First-principles data

We ran r²SCAN on the recoil ejection of AlF(OH) from the surface of a-Al2O3 with OH (reconstructed) + 0.9 HF nm⁻² (T = 0 K, supercell area 1.11 nm², outward normal recoil of the whole AlF(OH) species, with its Al atom 2.05 Å deeper than the topmost atom and 2 Al–O bonds to the surface) (remark: a learned potential made the glass) and found that its mean length of its Al-O bonds to the surface before the kick is 1.80 angstrom, its length of the group's internal Al-O bond before the kick is 1.75 angstrom, its length of the group's internal Al-F bond before the kick is 1.66 angstrom, its length of the group's internal O-H bond before the kick is 0.97 angstrom, its initial net Bader charge of the group is 0.82 e and its q(Al) of the kicked atom (Bader partitioning, before recoil) is 2.48 e.